When a free-standing 2D crystal of indium oxybromide [Pmmn] (layer count 2) is calculated with PBE+D3(BJ), the cleavage energy E$_{cl}$ is 0.2 J/m2.
We ran DFT-PBE on the anti-CdI2-type tantalum hemicarbide (11$\bar{2}$0) surface (film thickness 6.2 Å) and found that its electron work function is 3.6 eV.